Computed values

* (2×1) Si(001) with H termination everywhere else, band of the wag of SiH2 bonded to Cl and Ge (one mode per cell) at the reacting site after the step SiH2Cl2(g) → SiH2Cl* + Cl* (at the two atoms of one dimer (bare Si and bare Ge)), slab model with a cell area of 2.4 nm²: GGA-PBEsol (remark: not checked against measurements; the product may have lower forms) IR intensity per cell from the dynamic dipole normal to the surface 130 km/mol
* SiO₂(101) (α-cristobalite, 4.9 single silanols/nm²), band of the Si-O stretch of OH bonded to Si (mixed with the motion of the slab's own bonds; the 2nd highest in wavenumber of 3 such; one mode per cell) at the reacting site after the step O-H* + Si(nPr)(OMe)3 → O-Si(nPr)(OMe)2* + MeOH, slab model with a cell area of 1.6 nm²: r²SCAN+rVV10 (remark: not checked against measurements; the product may have lower forms) IR intensity per cell from the dynamic dipole normal to the surface 150 km/mol